ScTi2Zn2 in No. 12 | r2SCAN | ⟨V_Bader⟩(Sc): 12.1 Å^3 | ⟨V_Bader⟩(Ti): 15.7 Å^3 | ⟨V_Bader⟩(Zn): 20.5 Å^3
Cr2P3O10 in No. 11 | r2SCAN+U | atomic volume: 11.5 Å³/atom
Cu3OF5 in No. 4 | r2SCAN | electronic DOS at the Fermi energy: 0.13 per eV per atom
C15H30O4 in No. 1 | r2SCAN+rVV10 | C44: 9.9 GPa | C55: 9.7 GPa | C66: 5.2 GPa | C14: 2.4 GPa | C15: -1.2 GPa | C16: 1.4 GPa
(C6H8N2)(C6Br2F4) in No. 2 | r2SCAN+rVV10 | computed bandgap energy: 3.20 eV
Rh4SnAs3 in No. 6 | r2SCAN | C11: 247 GPa | C12: 150 GPa | C13: 124 GPa | C22: 219 GPa | C23: 126 GPa | C33: 213 GPa
Ba3CuFe2O9 in C2/m | r2SCAN+U | d_NN(Fe–O): 1.79 Å | d_NN(Cu–O): 1.93 Å | d_NN(Ba–O): 2.74 Å
La5MnPb3 in No. 57 | r2SCAN | Mn spin moment magnitude (with SOC): 4.34 Bohr magnetons | total spin magnetization with SOC: 1.98 μB per formula unit
La2Pd4AuP3 in No. 115 | r2SCAN | average interband contribution to Im(ε) in the 800–2500 nm range: 25
NaTlPb2Cl6 in No. 146 | r2SCAN+rVV10 shifted to the HSE06 gap | index of refraction at 589 nm for light polarized perpendicular to the c-axis: 2.03 | refractive index along the c axis at 589 nm: 2.00
SrLa2Zn6 in No. 191 | r2SCAN | electric field gradient (EFG) V_zz at strontium nuclei: 0.33 ×10²¹ V/m² | EFG asymmetry (Sr): 0.00 | size of the Sr NMR quadrupolar coupling C_Q: 2.47 MHz | highest nuclear quadrupole resonance frequency of strontium: 0.412 MHz | electric field gradient (EFG) V_zz at lanthanum nuclei: -0.90 ×10²¹ V/m² | EFG asymmetry (La): 0.00
NbNiAl in No. 107 | r2SCAN | ε_2^inter(0.5 eV): 41 | ε_2^inter(0.75 eV): 44 | ε_2^inter(1 eV): 33 | ε_2^inter(1.25 eV): 38 | ε_2^inter(1.5 eV): 26 | ε_2^inter(2 eV): 20
TiTaWRh in No. 216 | r2SCAN | D(E_F) with spin-orbit interaction: 0.29 per eV per atom | cohesive energy E_c including the spin-orbit interaction: 6.63 eV/atom
Ca2NiRh3Sn4 in No. 115 | r2SCAN | partial DOS of Ca 3d states at E_F per eV and Ca atom: 0.42 | partial DOS of Ni 3d states at E_F per eV and Ni atom: 0.94 | partial DOS of Rh 4d states at E_F per eV and Rh atom: 0.75 | partial DOS of Sn 5s states at E_F per eV and Sn atom: 0.061 | partial DOS of Sn 5p states at E_F per eV and Sn atom: 0.52
La2YbNiPt2Pb3 in No. 38 | r2SCAN | formation energy: -0.83 eV/atom
CH6MnN10 in No. 14 | r2SCAN+rVV10 | electron effective mass m*: 3.00 mₑ
MgMn5Cr(PO4)6 in P1 | HSE06 | computed bandgap energy: 3.05 eV
Pt3Zn3Ga in No. 166 | r2SCAN | atomic volume: 15.6 Å³/atom
NaGe6As6 in No. 12 | r2SCAN | ω_p: 2.50 eV | root-mean-square Fermi velocity: 4.35 ×10⁵ m/s | electrical resistivity times electron MFP: 37.0 ×10⁻¹⁶ Ω m² | smallest principal plasma frequency: 1.72 eV | max. plasma freq.: 3.28 eV | figure of merit ρλ along the optimal transport axis: 23.0 ×10⁻¹⁶ Ω m²
C2H5N4O3PZn in No. 15 | r2SCAN+rVV10 | energy above the convex hull: 122 meV atom⁻¹ | cohesive energy E_c: 4.51 eV/atom | density: 2.26 g/cm3
Sc3Ru3BP2 in No. 189 | r2SCAN | d_NN(Ru–B): 2.31 Å | d_NN(Ru–P): 2.56 Å | d_NN(Sc–B): 2.58 Å
CdFeCl4 in No. 82 | r2SCAN+U+rVV10 shifted to the HSE06 gap | n(0): 1.77 | clamped-ion dielectric permittivity ε(∞): 3.15 | refractive index at 589 nm: 1.81 | long-wavelength Δn: 0.007 | birefringence value (Δn) at λ = 589 nm: 0.007 | Abbe number: 29
RbPbNbSe4 in P21/m | r2SCAN+rVV10 | electric field gradient (EFG) V_zz at rubidium nuclei: -1.18 ×10²¹ V/m² | EFG asymmetry (Rb): 0.76 | size of the Rb NMR quadrupolar coupling C_Q: 3.81 MHz | highest nuclear quadrupole resonance frequency of rubidium: 2.08 MHz | electric field gradient (EFG) V_zz at lead nuclei: 20.9 ×10²¹ V/m² | EFG asymmetry (Pb): 0.39
Cu2Mn3Ti(PO4)6 in No. 1 | r2SCAN+U | Bader partial charge averaged over Cu sites: 1.38 e | Bader partial charge averaged over Mn sites: 2.03 e | Bader partial charge averaged over Ti sites: 2.49 e | Bader partial charge averaged over P sites: 3.90 e | Bader partial charge averaged over O sites: -1.45 e